Ni₂O(SO₄) (C2/m) by r2SCAN+U shifted to the HSE06 gap → photon energy hν at the 1 per micron onset of direct absorption 4.77 eV, calculated onset–gap separation (E_onset − E_gap) 0.78 eV, photon energy hν at the 10 per micron onset of direct absorption 5.31 eV, direct absorption coefficient at 589 nm 0.00 per μm, photovoltaic efficiency limit of a 0.5 μm film from direct optical transitions 0.0 %
Ba₃Pt₂Ga₂ (Immm) by DFT (r2SCAN) → average Bader volume of Ba 29.2 Å3, average Bader volume of Pt 35.9 Å3, average Bader volume of Ga 23.3 Å3
NaGeTeO5 (C2/c) by DFT (r2SCAN) → interband part of Im ε(ω) at a photon energy of 0.5 eV 15, interband part of Im ε(ω) at a photon energy of 0.75 eV 4.2, interband part of Im ε(ω) at a photon energy of 1 eV 1.4, interband part of Im ε(ω) at a photon energy of 1.25 eV 0.78, interband part of Im ε(ω) at a photon energy of 1.5 eV 0.55, interband part of Im ε(ω) at a photon energy of 2 eV 0.14
C₁₂H₉ClN₄OS (P1̄) by r2SCAN+rVV10 → average volume per atom 10.5 Å³ per atom